Simulation summary

crystal; symmetry; case; theory; remark; formation energy with Fermi level in mid gap [eV]
BaTi2F10; C2/c; Ho dopant on a Ba site (Ho_Ba), in the growth that favours it most; r²SCAN with HSE06 band edges; further charges may be stable; -0.34